1. At1 H3 Li1 N1 (space group P2$_1$): r2SCAN+rVV10 electron effective mass 0.32 electron masses
2. Cr1 Mn1 S4 (space group P2/m): r2SCAN+rVV10 interband ε2 (3 eV) 12, interband ε2 (5 eV) 7.0